At the rev-vdW-DF2 level, the band of the antisymmetric Mo-Cl stretch of Cl bonded to Mo (one mode per cell) at the reacting site before the step O-MoCl4* + SiH4 → O-MoHCl3* + SiH3Cl (earlier: MoCl5 binds at O-H and loses Cl as HCl) on α-cristobalite SiO2(101) with a single-silanol density of 4.9 nm⁻² (in-plane cell area of 1.6 nm²) (remark: not checked against measurements) shows an infrared intensity (per cell, field normal to the surface) of 1.1 km/mol.

At the r2SCAN+rVV10 level, the band of the C-C stretch of CH bonded to two C and Co (the lower in wavenumber of 2 such; one mode per cell) at the reacting site after the step CoCp(CO)2 → Co(C5H5)(CO)* + CO* on clean Mo(110) (in-plane cell area of 1.1 nm²) (remark: not checked against measurements; the product may have lower forms) shows an infrared intensity (per cell, field normal to the surface) of 1.7 km/mol.

At the PBEsol level, the band of the antisymmetric N-H stretch of weakly hydrogen-bonded NH2 bonded to Si (one mode per cell) at the reacting site after the step N-H* + SiMe3(NMe2) → N-SiMe3* + HNMe2 on Si(100)-(2×1), with one NH2 and one H on each dimer, and every NH2 on the same side of the row (1.2 nm² cell) (remark: not checked against measurements; the product may have lower forms) shows an infrared intensity (per cell, field normal to the surface) of 4.2 km/mol.

According to PBEsol, the band of the bend of OH bonded to two Zn (the higher in wavenumber of 2 such; one mode per cell) at the reacting site after the step O-H* + O-WF5* → (O)2WF4* + HF (earlier: WF6 binds at O-H and loses F as HF) on a-InGaZnO4 (6.9 OH/nm²) (in-plane cell area of 1.2 nm²) (remark: not checked against measurements; one small patch, and a learned potential made the glass; the product may have lower forms; rough, from few k-points) has an infrared intensity (per cell, summed over both in-plane directions) of 170 km/mol.

At the PBEsol level, the band of the umbrella of CH3 bonded to N (mixed with the antisymmetric deformation of CH3 bonded to N; 7 modes per cell) at the reacting site after the step Hf(NMe2)4 → Hf(NMe2)3* + NMe2* on bare Ir(111) (1.0 nm² cell) (remark: not checked against measurements; the product may have lower forms) shows an infrared intensity (per cell, field normal to the surface) of 1.6 km/mol.

At the r2SCAN+rVV10 level, the band of the bend of CH bonded to two C (the 7th highest in wavenumber of 9 such; one mode per cell) at the reacting site after the step N-H* + SiPh(OMe)3 → N-SiPh(OMe)2* + MeOH on β-Si3N4(0001) with 6.0 NH2/nm² and 6.0 NH/nm² (in-plane cell area of 1.5 nm²) (remark: not checked against measurements; the product may have lower forms) shows an infrared intensity (per cell, field normal to the surface) of 0.4 km/mol.

At the rev-vdW-DF2 level, the band of the skeletal bend at C bonded to Ni, O and Ru (mixed with the skeletal bend at Ni bonded to three C and three Ru; skeletal bend at Ru bonded to C, Ni and 9 Ru; the higher in wavenumber of 2 such; 2 modes per cell) at the reacting site after the step Ni(CO)4 → Ni(CO)3* + CO* on clean Ru(0001) (in-plane cell area of 1.0 nm²) (remark: not checked against measurements; the product may have lower forms) shows an infrared intensity (per cell, field normal to the surface) of 0.1 km/mol.

At the PBEsol level, the band of the scissor of NH2 bonded to Ga (one mode per cell) at the reacting site after the step N-H* + SiMe3(NMe2) → N-SiMe3* + HNMe2 on GaN(10-10) with all Ga on-top sites singly occupied by NH2 and all N on-top sites by H (in-plane cell area of 1.0 nm²) (remark: not checked against measurements; another conformer than in r2SCAN+rVV10; the product may have lower forms; rough, from few k-points) shows an infrared intensity (per cell, summed over both in-plane directions) of 0.2 km/mol.

At the PBEsol level, the band of the Si-N stretch of N bonded to two C, Hf and Si (mixed with the symmetric Si-C stretch of CH3 bonded to Si; symmetric N-C stretch of CH3 bonded to N; one mode per cell) at the reacting site after the step SiMe2(NMe2)2 → SiMe2(NMe2)* + NMe2* on bare monoclinic HfO2 (-111) slab (in-plane cell area of 1.3 nm²) (remark: not checked against measurements; the product may have lower forms) shows an infrared intensity (per cell, field normal to the surface) of 1.5 km/mol.